When the (010) surface of Rb2SnZn2Te4 (rubidium tin zinc telluride) (C2/m, #12) (8.9 Å slab) is calculated with HSE, the theoretical band gap Eg is 1.7 eV.
When the Au-Ag compound Au7Ag5 (C2/m, #12) is calculated with HSE (remark: doubtful: it includes the strain energy of another functional's geometry), the heat of formation is -0.1 eV/atom.
When a neutral O vacancy (site 2 of 2) in RbC3O3 (C2/m, #12) (28 atoms per supercell) is calculated with PBEsol+SOC, the net magnetic moment of the simulation cell (spin only) is 2 μB, the maximum site-projected spin moment is 0.490 μB and the maximum absolute m_orb over all atomic sites is 0.000 μB.
We ran SOGGA on the (10-11) surface of V4Cr2Mn3 (P-3m1) (12.6 Å film) and found that its workfunction is 3.9 eV.
When the (010) surface of Sr-La-Ag compound SrLa5Ag6 (Cmmm, #65) (8.0 Å slab) is calculated with HSE, the near-Fermi-level density of states (DOS, window half-width ≈ 0.2 eV) is 0.851 states/eV per atom.
When the (010) surface of SrV2O6 (C2/m) (7.3 Å film) is calculated with HISS+SOC, the theoretical minimum vertical band gap is 4.788 eV.
When neutral antisite Sc on the Mg sublattice in Mg-Sc-Zn compound MgSc2Zn (P4/mmm, #123) (pure-element reservoirs, 32-atom supercell) is calculated with GGA-PBEsol, the ΔEf is 0.6 eV.
We ran GGA-PBEsol on KSnBr3 (potassium tin bromide) (Cmcm, #63) and found that its theoretical band gap Eg is 1.9 eV.
When the (010) surface of TcP3 (Pnma) (7.7 Å film) is calculated with vdW-DF3-opt1 (remark: doubtful: it includes the strain energy of another functional's geometry), the surface energy per unit area is 1.8 J/m2.
We ran r²SCAN+SOC on the (11-20) surface of Hf4InC2As (P-6m2, #187) (6.7 Å slab) and found that its workfunction is 3.6 eV.
We ran HSE on Sn incorporated on the As sublattice in SrIr2As2 (strontium iridium arsenide) (I4/mmm, #139) (sublattice concentration 1/10) and found that its substitutional energy is 0.6 eV.
When a neutral In vacancy (next to 2 As and 2 N) in In2Al2NAs3 (Amm2, #38) (pure-element reservoirs, 32-atom supercell) is calculated with DFT-LDA (remark: doubtful: it includes the strain energy of another functional's geometry), the ΔEf is 2.0 eV.
When N incorporated on the O sublattice in pyrite-type CdO2 (sublattice concentration 1/16) is calculated with SevenNet-0 (machine-learned potential), the substitutional energy is 1.7 eV.
When the Ni-Cu-Al compound NiCu4Al2 (Cm, #8) is calculated with mTASK, the near-Fermi-level density of states (DOS, window half-width ≈ 0.2 eV) is 0.289 states/eV per atom.
We ran GGA-PBEsol on a neutral Lu vacancy in Lu2ScAlO6 (C2/m) (40-atom cell) and found that its theoretical maximum bandgap in the neighbourhood of the Fermi energy is 4.341 eV and its theoretical HOMO-LUMO energy gap ΔEHL is 0.000 eV.
We ran GGA-PBEsol on W incorporated on the Ge sublattice in Ti4Co7Ge6 (titanium cobalt germanide) (Im-3m, #229) (sublattice concentration 1/12) and found that its near-Fermi-level density of states (DOS, window half-width ≈ 0.4 eV) is 0.653 states/eV per atom.